Simulation summary

Formula & System & Method & Remark & Negative base-10 logarithm of the acid dissociation constant at 25 °C \\
\hline
conversion of [Hg(C2O4)(H2O)3] to [Hg(C2O4)(OH)(H2O)]⁻ in water by H⁺ dissociation coupled with H2O elimination & ligand, in any protonation state: oxalate & ωB97M-V/C-PCM//B3LYP-D4 with no outer waters and a literature proton hydration energy & the same calculation in ωB97M-V/SMD missed its lab check & -1.6 \\
the aqueous equilibrium [Sc(C2H6O7P2)(H2O)5]⁺ ⇌ [Sc(C2H5O7P2)(H2O)4] + H2O + H⁺ & ligand, in any protonation state: 1-hydroxyethane-1,1-diphosphonate & LC-ωPBE-D3(BJ)/SMD//B3LYP-D4 with no outer waters and a literature proton hydration energy & the same calculation in ωB97M-V/SMD missed its lab check; the method's mean absolute error on like measurements is 4.1 log units & 1.3 \\
H⁺ release from [Co(C3H4N2)2(H2O)4]²⁺ yielding [Co(C3H4N2)2(OH)(H2O)2]⁺ + H2O in water & ligand, in any protonation state: imidazole & ωB97M-V/C-PCM//B3LYP-D4 with no outer waters and a literature proton hydration energy & the same calculation in ωB97M-V/SMD missed its lab check & 9.5 \\
acid dissociation [Zn(C3H4N2)2(H2O)4]²⁺ ⇌ [Zn(C3H4N2)2(OH)(H2O)]⁺ + 2 H2O + H⁺ in water & ligand, in any protonation state: imidazole & ωB97M-V/C-PCM//B3LYP-D4 with no outer waters and a literature proton hydration energy & the same calculation in ωB97M-V/SMD missed its lab check & 5.4 \\